Simulation summary

[binary-encounter-Bethe (BEB) theory on Hartree-Fock orbitals with an ωB97M-V threshold] gaseous HNSi, name: iminosilylene (remark: not checked against measurements): peak position of the electron-impact ionization cross section = 62 eV
[binary-encounter-Bethe (BEB) theory on Hartree-Fock orbitals with an ωB97M-V threshold] gaseous n-Si4H10, name: tetrasilane (remark: not checked against measurements): peak position of the electron-impact ionization cross section = 58 eV
[binary-encounter-Bethe (BEB) theory on Hartree-Fock orbitals with an ωB97M-V threshold] gaseous Hdmpd, name: 2,4-dimethyl-1,3-pentadiene (remark: not checked against measurements): peak position of the electron-impact ionization cross section = 74 eV
[binary-encounter-Bethe (BEB) theory on Hartree-Fock orbitals with an ωB97M-V threshold] gaseous NHtBu, name: tert-butylaminyl radical (remark: not checked against measurements; its ionization threshold is unsure): peak position of the electron-impact ionization cross section = 78 eV
[binary-encounter-Bethe (BEB) theory on Hartree-Fock orbitals with an ωB97M-V threshold] gaseous CMe4, name: neopentane (remark: not checked against measurements): peak position of the electron-impact ionization cross section = 74 eV
[binary-encounter-Bethe (BEB) theory on Hartree-Fock orbitals with an ωB97M-V threshold] gaseous CF3SF5, name: trifluoromethylsulfur pentafluoride (remark: not checked against measurements; its ionization threshold is unsure): peak position of the electron-impact ionization cross section = 130 eV
[binary-encounter-Bethe (BEB) theory on Hartree-Fock orbitals with an ωB97M-V threshold] gaseous SiS2, name: silicon disulfide (remark: not checked against measurements): peak position of the electron-impact ionization cross section = 59 eV
[binary-encounter-Bethe (BEB) theory on Hartree-Fock orbitals with an ωB97M-V threshold] gaseous OPh, name: phenoxyl radical (remark: not checked against measurements): peak position of the electron-impact ionization cross section = 82 eV
[binary-encounter-Bethe (BEB) theory on Hartree-Fock orbitals with an ωB97M-V threshold] gaseous CF3SO3H, name: trifluoromethanesulfonic acid (remark: not checked against measurements): peak position of the electron-impact ionization cross section = 114 eV
[binary-encounter-Bethe (BEB) theory on Hartree-Fock orbitals with an ωB97M-V threshold] gaseous SiH3O, name: siloxy radical (remark: not checked against measurements): peak position of the electron-impact ionization cross section = 77 eV
[binary-encounter-Bethe (BEB) theory on Hartree-Fock orbitals with an ωB97M-V threshold] gaseous S2, name: disulfur (remark: not checked against measurements): peak position of the electron-impact ionization cross section = 62 eV
[binary-encounter-Bethe (BEB) theory on Hartree-Fock orbitals with an ωB97M-V threshold] gaseous CF3CN, name: trifluoroacetonitrile (remark: not checked against measurements): peak position of the electron-impact ionization cross section = 113 eV